Computed values

Compound	Space group	Theory	Modulus of rigidity (G) [GPa]	Elastic modulus [GPa]
La3Al8C8	P-3m1	r²SCAN	96	232
Ca2IrPd7Al2	Pmmm	r²SCAN	49	130
CaMg4Se5	I4/m	r²SCAN	42	103
CdF2·2H2O	I-4m2	r2SCAN+rVV10	19	52
TlZr4Te5	P-6m2	r²SCAN	38	95
LaCu31O48	R3	r2SCAN+U	90	233
NiPtP4	Pna21	r²SCAN	125	302
Pd6AlSnSi	P-6	GGA-PBEsol	47	130
Ca9Ge2S8	P2	r²SCAN	29	73
Be2AlSbTe2	Pmmm	r2SCAN+rVV10	17	45
RbHfON	R3m	r2SCAN+rVV10	74	184
Li2Ba4OF8	P4/mmm	r²SCAN	23	61
Co4Ni16OsPt19	I-4	r²SCAN	101	264
LiBaAl3N4	P-1	r²SCAN	98	236
ScWC2	Pnma	r²SCAN	124	316
GdBiV5O14(AsO4)	C2	r²SCAN	22	57
HfSnO3	R-3	r²SCAN	21	50
Sn3O4F4	P-4m2	r2SCAN+rVV10	50	127
RbCuSe	Cmcm	r2SCAN+rVV10	8	21
Ti6RhGa	Pmna	r²SCAN	52	139
LaPt4Hg	P63mc	r²SCAN	34	94
Tm2Ru2Sn	P4/mbm	r²SCAN	42	113
Tb3Co2Ge3	Cmcm	r²SCAN	64	158
Mo3C	P4/nmm	GGA-PBEsol	156	400
YCdAsSe	P-3	r2SCAN+rVV10	29	74
KSr4Hf3Ti2ON9	P4/nmm	r²SCAN	46	123
Ni7Cu6AlGe2	Pmmm	r²SCAN	80	209
Li2MgGe	F-43m	r²SCAN	38	88
Rh6CuIn5	C2/m	GGA-PBEsol	75	198
In2Mo3O12	C2/c	r²SCAN	22	55
Ag14Sb12O37	P1	r²SCAN	37	98
Yb6Nb13C18	R-3	LDA	174	425